Simulation summary

DFT-r2SCAN run on tetragonal Y5Pd2Bi (I4/mcm) finished: crystal density = 6.84 g/cm³, energy above the lowest-energy combination of other phases = 4 meV/atom, cohesive energy Ec = 4.64 eV/atom, density of states at the Fermi level = 0.71 per eV per atom
DFT-r2SCAN run on hexagonal Mn3FeGaS6 (P63) finished: crystal density = 3.31 g/cm³, energy above the lowest-energy combination of other phases = 47 meV/atom, cohesive energy Ec = 4.05 eV/atom
r2SCAN+rVV10 run on CsLaS2 (P63/mmc) finished: crystal density = 4.30 g/cm³, energy above the lowest-energy combination of other phases = 46 meV/atom, cohesive energy Ec = 4.93 eV/atom
optB86b-vdW run on trigonal Ta3Te2Se4 (P3m1) finished: crystal density = 8.74 g/cm³, density of states at the Fermi level = 1.078 per eV per atom
r2SCAN+U run on rhombohedral NiFe3O6 (R3) finished: crystal density = 5.37 g/cm³, energy above the lowest-energy combination of other phases = 68 meV/atom, density of states at the Fermi level = 0.27 per eV per atom
DFT-PBE run on EuI2 (P21/c) finished: crystal density = 5.24 g/cm³, energy above the lowest-energy combination of other phases = 32 meV/atom, cohesive energy Ec = 3.13 eV/atom [measured: density = 5.5 g/cm³ (monoclinic, 298 K)]
r2SCAN+U run on tetragonal La2MgO4 (I4/m) finished: crystal density = 5.08 g/cm³
DFT-r2SCAN run on tetragonal CeHgV2O8 (I-4m2) finished: crystal density = 5.75 g/cm³, energy above the lowest-energy combination of other phases = 1 meV/atom, cohesive energy Ec = 5.51 eV/atom
r2SCAN+rVV10 run on cubic NpSe3 (Pm-3n) finished: crystal density = 9.49 g/cm³, energy above the lowest-energy combination of other phases = 48 meV/atom, cohesive energy Ec = 4.46 eV/atom, density of states at the Fermi level = 0.22 per eV per atom
DFT-r2SCAN run on tetragonal MnCoSi4 (P4/mmm) finished: crystal density = 5.06 g/cm³, energy above the lowest-energy combination of other phases = 62 meV/atom, cohesive energy Ec = 4.69 eV/atom, density of states at the Fermi level = 0.30 per eV per atom
DFT-PBE run on tetragonal Ca2LaPbN (P4/mmm) finished: crystal density = 5.83 g/cm³, energy above the lowest-energy combination of other phases = -70 meV/atom, cohesive energy Ec = 4.18 eV/atom, density of states at the Fermi level = 0.04 per eV per atom
rev-vdW-DF2 run on trigonal SiS2 (P3121) finished: crystal density = 2.40 g/cm³, energy above the lowest-energy combination of other phases = 109 meV/atom [measured: SiS2 (orthorhombic, Ibam): density = 2.02 g/cm³]
r2SCAN+rVV10 run on tetragonal Rb2HgF4 (I4/mmm) finished: crystal density = 5.26 g/cm³, energy above the lowest-energy combination of other phases = 12 meV/atom, cohesive energy Ec = 3.26 eV/atom
r2SCAN+U run on triclinic Y4NiMn3O12 (P-1) finished: crystal density = 5.77 g/cm³, energy above the lowest-energy combination of other phases = 5 meV/atom
DFT-r2SCAN run on orthorhombic MnRhZn (Imm2) finished: crystal density = 8.98 g/cm³, energy above the lowest-energy combination of other phases = -13 meV/atom, cohesive energy Ec = 3.79 eV/atom, density of states at the Fermi level = 0.35 per eV per atom
DFT-PBEsol run on tetragonal KCr4O8 (I4/m) finished: crystal density = 4.54 g/cm³, density of states at the Fermi level = 0.28 per eV per atom
DFT-r2SCAN run on rhombohedral LiIrTe2 (R-3m) finished: crystal density = 8.07 g/cm³, energy above the lowest-energy combination of other phases = 134 meV/atom
DFT-PBE run on monoclinic Rh7Sb8 (C2/m) finished: crystal density = 9.28 g/cm³, energy above the lowest-energy combination of other phases = 30 meV/atom, cohesive energy Ec = 4.54 eV/atom, density of states at the Fermi level = 0.48 per eV per atom
DFT-r2SCAN run on rhombohedral ordered Ba0.5Ca0.5TiO3 (R3m) finished: crystal density = 4.97 g/cm³, energy above the lowest-energy combination of other phases = 50 meV/atom, cohesive energy Ec = 6.43 eV/atom
DFT-PBE run on orthorhombic WCoP (Pnma) finished: crystal density = 12.41 g/cm³, energy above the lowest-energy combination of other phases = -24 meV/atom, cohesive energy Ec = 6.08 eV/atom, density of states at the Fermi level = 0.43 per eV per atom
r2SCAN+rVV10 run on hexagonal Cs2CaScI6 (P-6m2) finished: crystal density = 4.36 g/cm³, cohesive energy Ec = 3.34 eV/atom
DFT-r2SCAN run on rhombohedral OsB2 (R-3m) finished: crystal density = 13.02 g/cm³, cohesive energy Ec = 6.98 eV/atom, density of states at the Fermi level = 0.375 per eV per atom [measured: OsB2 (orthorhombic, Pmmn): density = 12.83 g/cm³ (theoretical density)]
DFT-PBE run on FeNi (Pm-3m) finished: crystal density = 8.18 g/cm³, energy above the lowest-energy combination of other phases = 149 meV/atom, cohesive energy Ec = 4.75 eV/atom, density of states at the Fermi level = 1.50 per eV per atom [measured: FeNi (tetrataenite, P4/mmm): density = 8.275 g/cm³ (calculated from cell)]
r2SCAN+U run on monoclinic RaFeF5 (P21) finished: crystal density = 5.99 g/cm³
DFT-r2SCAN run on cubic LiCuF6 (Fm-3m), spin-restricted finished: crystal density = 2.88 g/cm³, cohesive energy Ec = 2.84 eV/atom
DFT-r2SCAN run on tetragonal LaPd2Bi2 (P4/nmm) finished: crystal density = 10.26 g/cm³, energy above the lowest-energy combination of other phases = 73 meV/atom, cohesive energy Ec = 4.05 eV/atom, density of states at the Fermi level = 0.44 per eV per atom
r2SCAN+rVV10 run on 6R-PbI2 (R-3m) finished: crystal density = 5.99 g/cm³, energy above the lowest-energy combination of other phases = -731 meV/atom, cohesive energy Ec = 2.73 eV/atom [measured: PbI2 (P-3m1): cohesive energy = 139.7 kcal/mol; PbI2 (hexagonal, P-3m1): density = 6160 kg/m³ (298 K)]
DFT-r2SCAN run on monoclinic Li4CrMn2P3 (P21/m) finished: crystal density = 3.11 g/cm³, energy above the lowest-energy combination of other phases = 32 meV/atom, cohesive energy Ec = 3.32 eV/atom
r2SCAN+U run on tetragonal Ac2NiAlO6 (I4/mmm) finished: crystal density = 8.97 g/cm³, energy above the lowest-energy combination of other phases = 38 meV/atom
DFT-r2SCAN run on triclinic Sr2NiRhO6 (P1) finished: crystal density = 6.06 g/cm³, cohesive energy Ec = 4.91 eV/atom
DFT-PBE run on trigonal Ti3Al2B4N3 (P-3m1) finished: crystal density = 4.48 g/cm³, energy above the lowest-energy combination of other phases = 115 meV/atom, cohesive energy Ec = 6.46 eV/atom, density of states at the Fermi level = 0.12 per eV per atom
DFT-r2SCAN run on AlTaO4 (Cmmm) finished: crystal density = 7.29 g/cm³, cohesive energy Ec = 6.97 eV/atom [measured: AlTaO4 (alumotantite, Pbcn): density = 7.47 g/cm³]